First-principles data

At the RPBE level, S diffusion in bulk hcp Ru (remark: the same calculation in r2SCAN missed its lab check) shows an Ea (diffusion, incl. any defect formation) of 2.76 eV. At the r²SCAN level, in-plane diffusion of C in the Σ = 7 (321)[-111] symmetric tilt grain boundary of Cu (fcc) (remark: this method missed its lab check) shows a [-111] diffusion activation energy, migration plus any defect formation of 0.80 eV, a [1-45] diffusion activation energy, migration plus any defect formation of 0.80 eV, a change in diffusion activation energy from bulk to boundary (direction of lowest activation energy) of -0.36 eV and a minimum Qgb plus segregation energy, relative to lattice diffusion of -1.07 eV.